Relaxed structures from a DFT study of a Si vacancy near the interface of SiO2 on Si(001) (model 3)

They can include metastable forms and reference structures, such as a clean host or a free molecule. Learned potentials proposed many of the starting structures, and made any amorphous part.

A periodic cell (H12O138Si265, charge -1, net moment 1 μB), relaxed in HSE06:
415
Lattice="10.8886 10.8886 0 -10.8886 10.8886 0 0.5359 0.1607 30.0152" pbc="T T T"
O -8.065 8.172 0.19
O 2.822 8.175 0.179
O -2.566 2.689 0.284
O -2.561 13.579 0.288
Si 1.67 7.084 0.637
Si -6.472 14.996 0.645
Si 4.414 14.991 0.648
Si 1.669 17.969 0.639
Si -6.946 9.291 0.67
Si 3.943 9.296 0.653
Si -9.594 12.159 0.745
Si 1.299 12.154 0.736
Si -3.421 7.363 0.821
Si -1.73 9.095 0.775
Si -3.631 12.436 0.807
Si 7.252 12.433 0.799
Si -3.421 18.254 0.811
Si -1.733 19.986 0.774
Si -1.452 3.758 0.867
Si -1.449 14.651 0.867
Si 2.839 5.402 1.879
Si 2.838 16.287 1.882
Si -2.56 5.497 2.017
Si -5.301 8.184 1.995
Si 0.1 8.191 2
Si 5.586 8.194 1.976
Si -8.065 10.896 2.007
Si 2.831 10.896 2
Si -2.56 16.391 2.011
Si 0.095 19.079 1.998
Si -2.576 10.83 2.132
Si 8.303 10.83 2.128
Si -5.213 13.645 2.076
Si 5.672 13.636 2.075
Si 0.051 2.6 2.207
Si 0.062 13.489 2.198
Si 1.499 4.073 3.343
Si 4.231 6.751 3.295
Si 1.505 14.956 3.348
Si 4.23 17.62 3.31
Si -3.913 4.136 3.429
Si -1.163 6.774 3.408
Si -9.436 9.545 3.382
Si 1.463 9.548 3.378
Si -4.037 9.555 3.443
Si 6.846 9.551 3.439
Si -6.662 12.261 3.35
Si 4.23 12.251 3.354
Si -3.91 15.038 3.426
Si -1.168 17.665 3.408
Si -1.242 12.145 3.547
Si 9.631 12.14 3.549
Si -2.602 8.148 4.721
Si 2.86 8.137 4.671
Si -8.028 13.614 4.721
Si 2.863 13.6 4.726
Si -2.608 19.039 4.722
Si 2.856 19.022 4.667
Si 0.174 5.416 4.765
Si 0.156 10.83 4.848
Si -5.349 10.927 4.789
Si 5.533 10.91 4.796
Si -2.589 13.616 4.78
Si 8.282 13.6 4.795
Si -5.326 16.347 4.756
Si 0.175 16.305 4.758
Si 5.554 16.308 4.774
Si 0.135 21.713 4.85
Si -1.21 4.059 6.112
Si -3.965 6.8 6.098
Si 1.529 6.797 6.096
Si -6.71 9.511 6.075
Si -1.251 9.48 6.137
Si 4.183 9.496 6.097
Si -9.39 12.249 6.107
Si 1.518 12.241 6.128
Si -3.971 12.284 6.135
Si 4.22 14.913 6.144
Si -6.678 14.976 6.103
Si -1.2 14.955 6.117
Si -3.957 17.7 6.115
Si 1.529 17.681 6.091
Si 6.913 12.246 6.155
Si -1.266 20.362 6.152
Si -2.61 5.41 7.439
Si -5.332 8.173 7.447
Si 0.13 2.697 7.479
Si 2.873 5.452 7.485
Si 0.133 8.124 7.464
Si 5.559 8.166 7.48
Si -8.043 10.88 7.452
Si -2.601 10.893 7.464
Si 2.847 10.853 7.486
Si 8.264 10.86 7.509
Si 0.146 13.592 7.48
Si -5.31 13.654 7.487
Si -2.576 16.324 7.452
Si 2.871 16.318 7.469
Si 0.137 19.011 7.462
Si 5.549 13.531 7.555
Si 1.491 4.072 8.808
Si -1.253 6.77 8.789
Si -3.989 9.549 8.808
Si 1.472 9.506 8.831
Si -1.241 12.249 8.837
Si 9.645 12.229 8.844
Si -6.688 12.272 8.784
Si 1.528 14.937 8.821
Si 6.935 14.942 8.831
Si -1.209 17.656 8.824
Si 4.222 17.693 8.83
Si 1.481 20.405 8.803
Si 4.225 6.809 8.874
Si 6.91 9.492 8.887
Si 4.221 12.101 8.936
Si -3.946 15.022 8.852
Si 0.075 5.389 10.138
Si -2.622 8.15 10.116
Si 2.816 8.156 10.224
Si -5.346 10.941 10.154
Si 0.116 10.87 10.181
Si -8.007 13.637 10.167
Si -2.594 13.634 10.196
Si 2.881 13.569 10.191
Si 8.251 13.56 10.215
Si 0.164 16.293 10.163
Si 5.59 16.321 10.178
Si -2.601 18.984 10.18
Si 2.845 19.066 10.178
Si 0.142 21.76 10.179
Si 5.663 5.545 10.259
Si 5.514 10.678 10.398
Si -1.254 4.058 11.537
Si 4.247 4.147 11.506
Si -3.945 6.809 11.522
Si 1.417 6.752 11.472
Si -1.299 9.508 11.483
Si -6.704 9.596 11.512
Si 1.516 12.209 11.524
Si -9.362 12.256 11.498
Si -4.027 12.315 11.535
Si 4.25 14.946 11.54
Si -1.192 14.974 11.544
Si 1.514 17.653 11.523
Si -1.246 20.377 11.479
Si 6.863 12.205 11.589
Si 6.913 6.972 11.725
Si 4.142 9.233 11.887
Si 0.193 2.738 12.833
Si 2.937 5.578 12.821
Si 0.032 8.1 12.808
Si -5.324 8.224 12.803
Si 8.237 10.791 12.834
Si -2.699 10.868 12.8
Si 0.088 18.982 12.828
Si -2.595 5.445 12.905
Si -8.036 10.942 12.932
Si 0.174 13.583 12.858
Si 2.919 16.32 12.887
Si -2.547 16.378 12.866
Si 2.817 10.883 12.971
Si 5.549 13.621 12.995
Si -5.336 13.718 12.958
Si 4.328 7.372 13.729
Si 9.634 12.203 14.042
Si 6.85 9.346 14.088
Si 1.331 9.483 14.13
Si -1.346 12.258 14.063
Si 1.448 20.339 14.118
Si 1.59 4.143 14.157
Si -4.032 9.547 14.234
Si 1.579 14.919 14.217
Si 4.278 17.773 14.191
Si -1.269 6.81 14.296
Si -6.695 12.344 14.341
Si 6.957 15.028 14.323
Si -3.952 15.152 14.28
Si -1.209 17.675 14.312
Si 4.194 12.249 14.389
Si 5.683 6.053 15.328
Si 2.827 8.233 15.383
Si -0.086 10.801 15.386
Si 10.911 10.776 15.38
Si 0.199 5.42 15.519
Si -2.571 13.646 15.506
Si 8.395 13.555 15.485
Si 2.823 19.067 15.51
Si -5.128 5.747 15.632
Si -2.664 8.215 15.623
Si 8.263 8.207 15.589
Si 5.639 10.81 15.571
Si -5.334 10.939 15.645
Si 0.234 16.277 15.553
Si 3.045 3.046 15.684
Si 3.047 13.833 15.762
O -9.797 11.765 16.136
O 1.017 11.785 16.094
Si 4.214 4.815 16.61
Si -0.765 3.665 16.716
Si -0.799 14.566 16.744
Si 1.781 6.627 16.76
Si 4.002 9.648 16.815
Si -6.878 9.643 16.871
Si -1.556 9.804 16.891
Si 9.4 9.767 16.852
Si 7.268 12.02 16.851
Si -3.671 12.1 16.889
Si 4.212 15.512 16.853
Si 1.792 17.447 16.864
Si 0.856 2.059 17.213
O 2.361 2.684 17.183
Si -3.985 7.121 17.234
Si 6.872 7.156 17.17
Si 0.788 12.923 17.22
O 2.309 13.496 17.244
O 2.999 5.679 17.314
O 8.363 10.923 17.402
O -2.602 10.964 17.415
O 3.013 16.497 17.405
H 3.124 10.62 17.522
H -7.794 10.551 17.612
O -5.694 15.137 17.784
H -1.165 4.066 18.076
O 1.042 7.299 18.052
O 6.734 12.895 18.131
O 5.019 14.918 18.138
H -1.186 14.971 18.107
O -0.966 9.03 18.213
O -4.215 12.953 18.178
O 1.059 18.089 18.169
O -0.88 19.908 18.182
Si 5.351 8.547 18.333
Si -5.499 8.543 18.358
O 0.264 12.158 18.547
O 0.352 1.342 18.575
Si -4.628 14.412 18.739
Si 6.323 14.287 18.836
O -3.319 4.448 18.873
O -1.322 6.459 18.916
Si -0.28 7.713 18.872
O -3.321 15.364 18.919
O -1.361 17.371 18.904
Si -0.281 18.587 18.904
Si -2.892 6.015 19.099
Si -2.933 16.945 19.077
O -4.859 9.814 19.205
O 5.944 9.83 19.201
O -6.115 7.548 19.521
O 4.768 7.522 19.496
Si -0.015 1.265 20.136
Si 0.03 12.158 20.136
O -5.325 14.207 20.169
O 5.876 13.977 20.344
O 0.197 8.146 20.358
O 0.15 19.032 20.4
O 9.278 12.04 20.458
O -1.549 12.106 20.539
O -6.179 11.735 20.611
O -3.159 6.296 20.695
Si -5.22 10.441 20.656
Si 5.618 10.396 20.684
O -10.227 10.793 20.718
O 0.699 10.794 20.714
O 4.644 11.68 20.738
O 0.692 13.511 20.683
O -3.191 17.264 20.671
O 0.533 2.619 20.792
O 3.283 13.88 20.992
O 3.128 2.865 21.055
Si -6.307 7.722 21.122
Si 4.557 7.666 21.098
Si -6.236 13.274 21.108
Si 4.734 13.229 21.196
Si 0.049 9.437 21.316
O -3.847 10.921 21.338
O 7.007 10.858 21.343
Si 0.024 20.331 21.349
O 1.561 4.958 21.435
O 3.041 7.23 21.45
O 1.622 15.872 21.415
O 4.876 9.205 21.502
O -5.987 9.273 21.491
O -1.541 9.687 21.536
O 3.071 18.176 21.49
Si 1.695 3.338 21.633
O 9.331 9.693 21.607
Si -2.284 11.12 21.603
Si 8.562 11.114 21.589
Si 1.815 14.252 21.561
O 5.527 6.716 21.969
O -5.32 6.779 21.979
Si -3.865 17.027 22.128
Si -3.854 6.133 22.152
Si 2.327 6.073 22.317
Si 2.361 16.988 22.321
O -3.944 4.583 22.631
O -5.629 13.428 22.603
O -3.9 15.462 22.572
O 0.759 9.165 22.731
O 5.228 13.402 22.73
O 0.764 20.063 22.752
O 8.722 11.814 23.03
O 3.463 5.243 23.115
O -2.112 11.73 23.081
O 1.57 13.721 23.063
O 3.5 16.167 23.126
O 1.452 2.869 23.154
O -3.099 6.948 23.335
O -3.134 17.835 23.333
O 1.362 6.728 23.427
O 1.369 17.615 23.423
Si -4.675 14.376 23.499
Si 6.198 14.382 23.577
H 1.993 14.15 23.81
H 1.93 3.287 23.874
Si 0.681 8.098 23.932
Si 0.675 18.977 23.936
O -0.836 7.773 24.303
O -3.672 13.423 24.329
O -0.846 18.635 24.272
O 7.223 13.453 24.408
Si -2.8 12.072 24.489
Si 8.095 12.094 24.481
Si 3.938 5.092 24.638
O -5.56 15.173 24.598
Si -2.278 7.224 24.7
O 5.316 15.193 24.667
Si 3.925 15.997 24.662
Si -2.291 18.106 24.687
O 7.187 10.816 24.943
O -3.726 10.814 24.963
O 1.406 8.7 25.224
O 1.381 19.558 25.249
O 2.757 4.218 25.337
O 4.116 6.538 25.317
O 2.726 15.114 25.317
O 4.083 17.437 25.354
O -2.138 5.829 25.528
O -1.59 12.346 25.524
O 9.335 12.34 25.488
O -2.148 16.715 25.524
O -2.945 8.367 25.645
O 7.951 8.37 25.636
O 5.443 8.82 25.747
O -5.454 8.819 25.767
Si -4.01 9.55 25.945
Si 6.886 9.556 25.927
H -8.027 10.604 25.916
H 2.886 10.615 25.944
O 0.775 2.682 26.182
O 0.764 13.564 26.17
Si 4.556 7.633 26.424
Si -8.739 9.435 26.444
Si 2.165 9.439 26.441
Si -6.345 7.641 26.453
Si -0.726 2.227 26.631
Si 2.052 3.558 26.633
Si -0.732 13.116 26.644
Si 2.037 14.449 26.619
O -1.524 3.604 26.974
Si -1.9 5.186 26.994
O 3.236 8.35 27.032
O -1.517 14.501 26.987
Si -1.901 16.081 26.994
O -7.66 8.367 27.058
O -7.741 13.497 27.338
O 3.143 13.51 27.323
O 6.928 10.171 27.434
O -5.554 15.01 27.426
O 5.33 15.02 27.436
O 5.398 6.807 27.544
O -3.957 10.159 27.454
O 1.642 4.751 27.63
O -5.495 6.814 27.569
O 1.091 9.928 27.553
O 1.628 15.639 27.618
O 1.084 20.828 27.555
O -0.682 6.007 27.707
O -0.685 16.908 27.704
O -3.269 5.37 27.828
O 10.337 12.051 27.848
O -5.508 12.307 27.785
O 5.373 12.316 27.777
O -3.268 16.257 27.829
O -0.538 12.049 27.856
Si -6.297 13.693 28.029
Si 4.583 13.701 28.026
Si -4.85 16.315 28.109
Si 6.04 16.319 28.12
Si -4.725 11.092 28.532
Si 6.158 11.099 28.516
Si 0.586 5.504 28.589
Si 0.142 10.752 28.574
Si 11.023 10.762 28.574
Si 0.583 16.398 28.584
O -0.953 9.734 29.214
O 9.932 9.743 29.215
O 1.389 6.694 29.328
O 5.112 10.167 29.33
O 1.395 17.581 29.324
H -3.174 7.274 29.407
O -5.768 10.164 29.353
H -3.171 18.165 29.396
O -3.664 11.794 29.518
O 7.218 11.795 29.508
O 0.007 4.439 29.644
O -6.471 14.011 29.606
O 4.406 14.013 29.604
O 0.004 15.334 29.64
O -5.105 16.226 29.712
O 5.793 16.219 29.724
H 2.402 2.387 29.812
H 2.395 13.262 29.787
O 0.978 11.236 29.864
O -9.918 11.256 29.858

A periodic cell (H12O138Si265, charge -2), relaxed in HSE06:
415
Lattice="10.8886 10.8886 0 -10.8886 10.8886 0 0.5359 0.1607 30.0152" pbc="T T T"
O -8.075 8.174 0.186
O 2.814 8.176 0.177
O -2.574 2.689 0.281
O -2.57 13.578 0.282
Si 1.663 7.084 0.639
Si -6.479 14.995 0.65
Si 4.409 14.992 0.65
Si 1.662 17.969 0.639
Si -6.957 9.294 0.667
Si 3.935 9.296 0.653
Si -9.601 12.159 0.749
Si 1.293 12.155 0.736
Si -3.432 7.365 0.819
Si -1.737 9.097 0.772
Si -3.64 12.437 0.807
Si 7.244 12.435 0.801
Si -3.431 18.253 0.809
Si -1.741 19.985 0.771
Si -1.46 3.757 0.866
Si -1.455 14.648 0.863
Si 2.829 5.401 1.881
Si 2.828 16.286 1.88
Si -2.57 5.497 2.013
Si -5.315 8.187 1.991
Si 0.09 8.191 2
Si 5.577 8.192 1.975
Si -8.073 10.895 2.01
Si 2.822 10.895 2
Si -2.569 16.389 2.006
Si 0.085 19.078 1.997
Si -2.589 10.83 2.131
Si 8.294 10.829 2.127
Si -5.223 13.642 2.08
Si 5.664 13.637 2.078
Si 0.042 2.599 2.208
Si 0.048 13.485 2.198
Si 1.488 4.071 3.346
Si 4.221 6.75 3.297
Si 1.49 14.956 3.345
Si 4.211 17.625 3.308
Si -3.922 4.138 3.429
Si -1.175 6.772 3.408
Si -9.449 9.545 3.383
Si 1.452 9.547 3.379
Si -4.051 9.552 3.442
Si 6.835 9.551 3.438
Si -6.673 12.259 3.354
Si 4.219 12.253 3.354
Si -3.92 15.038 3.426
Si -1.18 17.664 3.406
Si -1.258 12.145 3.549
Si 9.621 12.139 3.549
Si -2.615 8.147 4.721
Si 2.846 8.134 4.673
Si -8.043 13.61 4.724
Si 2.849 13.603 4.723
Si -2.622 19.037 4.722
Si 2.83 19.016 4.675
Si 0.16 5.414 4.767
Si 0.141 10.83 4.846
Si -5.367 10.918 4.793
Si 5.52 10.909 4.795
Si -2.606 13.614 4.785
Si 8.271 13.599 4.794
Si -5.339 16.343 4.757
Si 0.157 16.303 4.76
Si 5.543 16.32 4.765
Si 0.122 21.711 4.852
Si -1.222 4.054 6.116
Si -3.975 6.799 6.101
Si 1.515 6.793 6.098
Si -6.731 9.499 6.08
Si -1.262 9.477 6.137
Si 4.168 9.497 6.096
Si -9.405 12.244 6.112
Si 1.502 12.244 6.122
Si -3.987 12.273 6.135
Si 4.201 14.937 6.126
Si -6.693 14.971 6.105
Si -1.218 14.956 6.122
Si -3.974 17.699 6.116
Si 1.489 17.684 6.108
Si 6.898 12.249 6.152
Si -1.285 20.363 6.152
Si -2.613 5.414 7.444
Si 0.116 2.692 7.487
Si 2.854 5.444 7.487
Si 0.124 8.125 7.466
Si -5.342 8.17 7.452
Si 5.539 8.162 7.481
Si -8.073 10.857 7.456
Si -2.611 10.888 7.466
Si 2.829 10.858 7.479
Si 8.247 10.858 7.508
Si -5.338 13.628 7.484
Si 0.133 13.594 7.48
Si 5.537 13.567 7.525
Si -2.605 16.316 7.46
Si 2.851 16.328 7.468
Si 0.079 19.002 7.492
Si 1.481 4.059 8.818
Si -1.244 6.757 8.798
Si -3.99 9.538 8.815
Si 1.472 9.496 8.833
Si -6.714 12.241 8.782
Si -1.245 12.242 8.837
Si 9.623 12.225 8.848
Si 6.924 14.95 8.83
Si -3.968 14.988 8.841
Si 1.499 14.958 8.821
Si 4.204 17.697 8.835
Si 1.437 20.395 8.818
Si 4.206 6.802 8.873
Si 6.874 9.507 8.883
Si 4.196 12.163 8.883
Si -1.295 17.664 8.873
Si -2.608 8.145 10.119
Si 0.105 5.404 10.162
Si 2.819 8.16 10.233
Si 10.968 10.842 10.202
Si -5.355 10.927 10.153
Si 0.122 10.871 10.179
Si -8.039 13.588 10.167
Si -2.607 13.619 10.193
Si 2.863 13.598 10.181
Si 8.246 13.575 10.218
Si -5.303 16.337 10.234
Si 0.127 16.304 10.169
Si 5.582 16.33 10.181
Si 2.82 19.065 10.184
Si 8.158 8.084 10.253
Si 5.481 10.77 10.32
Si 1.48 1.335 11.503
Si -1.245 4.06 11.536
Si 4.17 4.096 11.525
Si 1.495 6.706 11.522
Si -3.941 6.81 11.522
Si -1.267 9.489 11.486
Si 9.558 9.468 11.518
Si -6.72 9.59 11.514
Si 1.512 12.233 11.519
Si -4.03 12.295 11.535
Si -1.22 14.973 11.546
Si 4.238 14.961 11.542
Si 1.481 17.661 11.531
Si 6.839 12.229 11.578
Si 6.76 6.83 11.759
Si 4.171 9.352 11.781
Si 0.098 8.097 12.803
Si -5.325 8.226 12.798
Si -2.683 10.849 12.784
Si 0.049 18.982 12.845
Si 0.151 2.699 12.85
Si -2.578 5.453 12.902
Si 3.048 5.601 12.917
Si 8.126 10.765 12.866
Si -8.054 10.934 12.937
Si 2.83 10.916 12.948
Si 0.162 13.591 12.851
Si -5.342 13.697 12.945
Si -2.583 16.339 12.894
Si 2.902 16.333 12.887
Si 5.547 13.645 13.002
Si 5.141 7.771 13.533
Si 1.603 4.123 14.092
Si 1.446 9.438 14.135
Si -1.304 12.205 14.052
Si 9.571 12.169 14.052
Si 1.424 20.338 14.125
Si -4.023 9.544 14.225
Si 1.554 14.941 14.217
Si 4.277 17.779 14.188
Si -1.229 6.817 14.273
Si 6.747 9.423 14.296
Si -6.697 12.335 14.336
Si 6.972 15.041 14.326
Si -3.949 15.088 14.313
Si -1.261 17.686 14.325
Si 4.189 12.278 14.395
Si 3.104 8.208 15.226
Si 5.75 6.061 15.296
Si -0.008 10.76 15.365
Si 10.894 10.78 15.395
Si 0.265 5.439 15.47
Si -2.538 13.591 15.48
Si 8.412 13.58 15.511
Si 2.816 19.068 15.505
Si -5.114 5.763 15.63
Si -2.632 8.218 15.596
Si -5.325 10.936 15.639
Si 0.207 16.294 15.56
Si 3.046 3.061 15.655
Si 8.251 8.222 15.657
Si 5.59 10.919 15.724
Si 3.038 13.864 15.749
O 1.073 0.907 16.112
O 1.045 11.793 16.083
Si 4.249 4.832 16.553
Si 1.893 6.682 16.644
Si -0.724 3.717 16.697
Si -0.803 14.555 16.733
Si 4.222 15.528 16.846
Si -6.871 9.638 16.859
Si 3.959 9.648 16.863
Si -1.52 9.807 16.86
Si 9.407 9.781 16.893
Si -3.647 12.088 16.881
Si 7.29 12.073 16.915
Si 1.79 17.451 16.864
Si 0.869 2.089 17.198
O 2.384 2.685 17.166
Si -3.947 7.139 17.22
Si 6.88 7.125 17.209
Si 0.798 12.928 17.207
O 2.312 13.521 17.238
O 3.041 5.69 17.278
O 8.373 10.945 17.432
O -2.576 10.951 17.402
O 3.018 16.506 17.406
H -7.779 10.545 17.613
H 3.055 10.55 17.634
O -5.665 15.13 17.733
O 1.096 7.355 17.926
H -1.148 4.107 18.054
H -1.214 14.943 18.094
O 5.044 14.928 18.121
O -0.937 9.039 18.189
O 6.796 12.931 18.219
O -4.175 12.958 18.168
O 1.072 18.103 18.173
O -0.867 19.926 18.225
Si -5.479 8.542 18.336
Si 5.36 8.547 18.337
O 0.284 12.165 18.54
O 0.367 1.362 18.563
Si -4.612 14.421 18.711
Si -0.205 7.727 18.799
O -3.297 4.497 18.891
O -1.257 6.477 18.893
Si 6.345 14.338 18.86
O -3.314 15.374 18.946
O -1.334 17.368 18.932
Si -0.265 18.591 18.921
Si -2.833 6.056 19.091
Si -2.916 16.958 19.096
O -4.846 9.815 19.187
O 5.967 9.828 19.214
O -6.088 7.543 19.503
O 4.777 7.534 19.518
Si -0.002 1.275 20.122
Si 0.049 12.161 20.126
O -5.333 14.207 20.133
O 0.286 8.157 20.288
O 5.868 14.058 20.366
O 0.181 19.032 20.418
O 9.293 12.046 20.456
O -1.528 12.098 20.537
Si -5.198 10.434 20.641
O -6.157 11.728 20.605
O -3.092 6.334 20.697
Si 5.635 10.411 20.683
O -10.212 10.803 20.709
O 0.73 10.804 20.709
O 4.684 11.716 20.726
O 0.696 13.519 20.683
O -3.166 17.277 20.695
O 0.539 2.628 20.791
O -7.754 13.739 21.045
O 3.284 13.883 21.009
Si -6.278 7.715 21.102
Si 4.568 7.69 21.112
Si -6.225 13.273 21.083
Si 4.748 13.26 21.199
Si 0.09 9.424 21.268
O -3.821 10.899 21.325
Si 0.043 20.343 21.348
O 1.586 4.96 21.434
O 7.022 10.863 21.357
O 1.629 15.881 21.417
O 3.057 7.244 21.477
O 4.873 9.237 21.511
O -5.961 9.264 21.479
O -1.506 9.659 21.479
O 3.1 18.171 21.479
Si 1.709 3.338 21.625
O 9.35 9.7 21.604
Si -2.255 11.088 21.582
Si 8.579 11.12 21.587
Si 1.814 14.26 21.564
O -5.29 6.767 21.954
O 5.543 6.75 21.992
Si -3.813 6.147 22.139
Si -3.854 17.047 22.139
Si 2.348 6.072 22.324
Si 2.377 16.996 22.315
O -3.898 4.597 22.63
O -5.615 13.434 22.577
O -3.897 15.48 22.577
O 0.773 9.137 22.695
O 5.245 13.427 22.735
O 0.774 20.087 22.761
O 8.74 11.817 23.032
O 1.466 2.871 23.149
O 3.484 5.236 23.118
O -2.083 11.669 23.074
O 1.559 13.736 23.068
O 3.51 16.171 23.126
O -3.083 6.969 23.335
O -3.123 17.848 23.35
O 1.377 6.714 23.44
O 1.391 17.635 23.415
Si -4.662 14.372 23.481
Si 6.226 14.405 23.572
H 2.001 14.155 23.81
H 1.945 3.29 23.867
Si 0.697 8.097 23.917
Si 0.691 18.991 23.936
O -0.815 7.778 24.313
O -3.643 13.409 24.283
O -0.825 18.634 24.282
O 7.24 13.464 24.405
Si -2.781 12.056 24.465
Si 8.104 12.098 24.477
Si 3.957 5.077 24.639
O -5.549 15.143 24.601
Si -2.262 7.234 24.701
O 5.347 15.224 24.66
Si 3.941 16.004 24.659
Si -2.275 18.116 24.697
O 7.191 10.824 24.943
O -3.721 10.817 24.963
O 1.43 8.727 25.194
O 2.768 4.216 25.339
O 4.144 6.524 25.317
O 2.752 15.108 25.319
O 1.397 19.568 25.251
O 4.08 17.444 25.356
O -2.132 5.837 25.527
O -1.577 12.346 25.504
O 9.34 12.338 25.492
O -2.144 16.723 25.532
O -2.93 8.376 25.65
O 7.973 8.385 25.645
O 5.458 8.815 25.744
O -5.444 8.816 25.763
Si -4.003 9.553 25.945
Si 6.896 9.563 25.927
H -8.021 10.617 25.929
H 2.901 10.626 25.964
O 0.776 2.685 26.177
O 0.77 13.569 26.158
Si 4.569 7.629 26.42
Si -8.731 9.445 26.45
Si 2.174 9.441 26.433
Si -6.34 7.645 26.454
Si -0.723 2.23 26.631
Si 2.052 3.561 26.632
Si -0.726 13.115 26.63
Si 2.043 14.452 26.615
O -1.521 3.607 26.97
Si -1.901 5.188 26.992
O 3.242 8.343 27.016
O -1.513 14.497 26.978
Si -1.902 16.076 26.996
O -7.649 8.379 27.062
O -7.749 13.498 27.344
O 3.136 13.508 27.33
O 6.926 10.176 27.434
O -5.564 15.014 27.427
O 5.322 15.02 27.434
O 1.089 9.914 27.543
O -3.961 10.161 27.454
O 1.635 4.756 27.623
O -5.494 6.814 27.568
O 5.406 6.81 27.551
O 1.624 15.645 27.607
O 1.086 20.83 27.559
O -0.687 6.01 27.71
O -0.691 16.904 27.712
O -3.273 5.365 27.821
O -0.531 12.043 27.838
O 10.342 12.055 27.849
O -5.513 12.309 27.779
O 5.368 12.316 27.774
O -3.271 16.242 27.83
Si -6.303 13.694 28.031
Si 4.578 13.7 28.028
Si -4.851 16.313 28.113
Si 6.037 16.317 28.119
Si -4.733 11.095 28.53
Si 6.152 11.1 28.517
Si 0.582 5.503 28.59
Si 0.145 10.747 28.564
Si 11.021 10.763 28.576
Si 0.581 16.393 28.585
O -0.953 9.738 29.21
O 9.926 9.744 29.211
O 1.384 6.692 29.328
O -5.78 10.168 29.347
O 5.106 10.166 29.327
O 1.391 17.577 29.323
H -3.185 7.277 29.404
H -3.182 18.167 29.393
O -3.674 11.796 29.516
O 7.209 11.798 29.508
O 0.003 4.434 29.641
O -6.475 14.009 29.607
O 4.405 14.012 29.605
O 0.006 15.323 29.636
O -5.108 16.222 29.715
O 5.79 16.217 29.722
H 2.395 2.384 29.811
O 0.986 11.239 29.846
H 2.391 13.272 29.798
O -9.924 11.253 29.863
